Calculated properties

PBE0-D3(BJ)//ωB97X-D3(BJ) predicts that the gas-phase dissociative electron attachment e⁻ + Pt(MeCp)Me2 → PtMe2⁻ + MeCp (remark: not checked against measurements) has a thermodynamic threshold (T = 0 K) of 1.42 eV.
r2SCAN meta-GGA predicts that V_O defect in the interface region of a-Al₂O₃ on a-InGa₃Zn₂O₈ (5.1 Å into the amorphous Al2O3 from interface 2, total charge 0, reaction: the O vacancy + H2 → 2 H on its cations) (remark: one path at one site in one model; the reactants have a lower arrangement; not checked against measurements) has an activation energy of the forward reaction of 0.79 eV and a ΔE_rxn of -0.91 eV.
PBEsol ΔSCF on HSE06 geometries gives an O atom (bonded to 3 Hf at 2.03 to 2.29 Å; 2.2 Å into the amorphous HfO2 from the interface) in a stack of HfO2 on In-terminated InP(001) (remark: atoms' shifts narrowly missed their lab check; one small model of the interface) an E_B − ⟨E_B⟩ for O 1s (average taken inside the amorphous HfO₂) of -0.17 eV, an initial-state contribution to the O 1s core-level shift relative to the mean line inside the amorphous HfO₂ of -0.06 eV and an electronic relaxation contribution to the O 1s BE shift from the average over interior oxygen atoms of the amorphous HfO₂ of -0.11 eV.
r²SCAN on r²SCAN+rVV10 geometries predicts that a Si atom (in SiH; bonded to H, and to 3 Mo of the surface) of reacted SiH2Cl2 (split into SiH2 (on Mo) and 2 × Cl (on Mo)) on Mo(110) (clean surface) (areal coverage of 0.89 per square nanometer) (remark: other products may be lower) has a net Bader charge of the silicon atom in the ground state of 0.75 e, a final-state partial charge on Si from Bader analysis, including the charge of the core hole of -0.09 e and an extra electrons in the adsorbate's Bader volumes with the core hole relative to the ground state (overestimate of charge transfer) of 1.51.